DFT results

Compound & System & Theory & Remark & C 1s photoelectron binding-energy shift ΔE_b, taking C bonded to 3 H and Al in gaseous AlCl(CH3)2 as zero [eV] \\
\hline
(101) facet of SiO₂ in the α-cristobalite phase capped with 4.9 OCH₃ per nm² & C atom (in CH3AlCl; bonded to 3 H and Al) of reacted AlMe2Cl (split into CH3AlCl (on O) and C2H6 (with CH3 from the slab, with no bond to the surface)), areal coverage of 0.61 per square nanometer & PBEsol ΔSCF on r2SCAN+rVV10 geometries & not checked against measurements; other products may be lower & -1.91 \\